Q: What does GGA-PBEsol give for YLaMg (I4mm, No. 107) (shear strain of +3.38% between the [110] and [001] directions)?
A: The density of states within about 0.4 eV of the Fermi energy is 1.174 states/eV per atom, the strain energy E$_{s}$ is 4.109 meV atom⁻¹ and the σ$_{shear}$ is 1.315 GPa.

Task: estimate the GGA-PBEsol result for CuPt$_{2}$NiCo$_{2}$ (I4/mmm, No. 139).
Answer: density of states within about 0.4 eV of the Fermi energy 0.980 states/eV per atom, spin polarization around the Fermi energy -50.81 %, G$_{VRH}$ 105.0 GPa, Hill Young's modulus E$_{H}$ 274.0 GPa, highest phonon frequency at q = 0 for the cell used in the calculation 271.3 cm-1 and highest spin magnetic moment among all atomic sites 1.843 μ_B

Q: What does r²SCAN+SOC give for TaSn (I4/mmm)?
A: The density of states within about 0.4 eV of the Fermi energy is 0.614 states/eV per atom.

Q: What does PBEsol+SOC give for AlCo$_{2}$FeC (P4/mmm, No. 123)?
A: The density of states within about 0.4 eV of the Fermi energy is 0.906 states/eV per atom, the highest spin magnetic moment among all atomic sites is 0.449 μ_B and the max. abs. orbital moment on a single atom is 0.036 μ_B.